Compound & Symmetry & Method & DOS at the Fermi level (SOC included) [per eV per atom] \\
\hline
PSSb$_2$Sr$_6$ & P2$_1$/c, monoclinic & r²SCAN+rVV10 & 0.23 \\
IrPdSn$_4$ & P4/mmm, tetragonal & r2SCAN meta-GGA & 0.31 \\
Au2InSb & Pm & r2SCAN meta-GGA & 0.39 \\
CaGe$_2$IrLa & C2/m, monoclinic & r2SCAN meta-GGA & 0.49 \\